DFT results

crystal & space group & case & theory & remark & result \\
\hline
monoclinic ordered SnS$_{1.5}$Te$_{0.5}$ & C2/m & - & HSE06+D3 & - & volume per atom 26 Å^3/atom \\
rhombohedral CoAuSn$_6$ & R-3 & - & optB88-vdW & - & density of states N(E) averaged over approximately E$_F$ ± 0.4 eV 0.540 states/eV per atom \\
tetragonal Ta$_3$W$_2$Fe & P4/mmm & Cu substituting for Fe (Cu$_{\mathrm{Fe}}$), site fraction 1/4 & r²SCAN+rVV10 & - & density of states N(E) averaged over approximately E$_F$ ± 0.4 eV 0.717 states/eV per atom; spin polarisation in the vicinity of the Fermi level 13.59 %; total spin magnetic moment of the cell 2.061 Bohr magnetons; largest on-site spin moment 1.753 Bohr magnetons \\
cubic TaPtCuZn(110) slab & F-43m & t$_{film}$ = 8.7 Å & AM05 & - & density of states N(E) averaged over approximately E$_F$ ± 0.2 eV 0.630 states/eV per atom \\
monoclinic Ba$_4$SiCl$_4$ & C2/m & - & PBEsol & - & calculated band gap 0.2 eV \\
tetragonal VMo$_2$B$_2$(101) slab & P4/mbm & t$_{film}$ = 8.2 Å & LDA & - & density of states N(E) averaged over approximately E$_F$ ± 0.2 eV 0.557 states/eV per atom \\
Hf4Ni7PdSn4 & P-43m & - & HSE06 & - & density of states N(E) averaged over approximately E$_F$ ± 0.4 eV 0.308 states/eV per atom; formation energy referenced to the Fm-3m phases of HfPd$_2$Sn and HfNi$_2$Sn 11.06 meV per atom \\
tetragonal MgHfNi$_2$Bi$_2$ & I-42d & - & PET-OMat-S+D3(BJ) (machine-learned potential) & - & formation energy per atom -0.3 eV/atom \\
TiNbNi & Ima2 & neutral Ni vacancy, 24-atom cell & PBEsol & - & density of states N(E) averaged over approximately E$_F$ ± 0.4 eV 1.149 states/eV per atom \\
rhombohedral FrCrSe$_2$(11-20) slab & R-3m & t$_{film}$ = 7.7 Å & HISS & - & calculated band gap 1.4 eV \\
trigonal LaZrNi$_2$Ge$_2$(11-20) slab & P-3m1 & t$_{film}$ = 8.3 Å & rev-vdW-DF2 & doubtful: it includes the strain energy of another functional's geometry & γ$_{surf}$ 1.7 J m⁻² \\
KHBrI & Pm & Cl substituting for I, 1 in 8 & r2SCAN & - & substitution energy E$_{sub}$ -0.8 eV \\